Calculated properties

zircon-type HfSiO$_4$, titanium incorporated on the hafnium sublattice, charge -2, spin 1, about Cs symmetry, nucleus: O with 1 Si at 1.60 Å, 1 Hf at 2.12 Å and 1 Ti at 2.12 Å, 2.12 Å from the atom with the most spin by PBEsol on HSE06 geometries -> isotropic part of the ¹⁷O hyperfine tensor 6.32 MHz, ¹⁷O dipolar hyperfine coupling T (A∥ = a$_{iso}$ + 2T) -0.03 MHz, ¹⁷O quadrupolar coupling constant C$_Q$ -2.38 MHz, atomic spin population (Voronoi partitioning) 0.044 electrons
gas-phase dissociation SbCl2(OtBu) → SbCl(OtBu) + Cl by CCSD(T)//ωB97X-D3(BJ) (remark: not checked against measurements) -> bond cleavage energy at 0 K 3.51 eV